Simulation summary

Within r2SCAN+rVV10, Bi25O24Cl27 (space group Pm, #6) is found to have a density of 6.91 g/cm³, an energy above competing phases of 22 meV/atom and a cohesive energy of 3.67 eV/atom.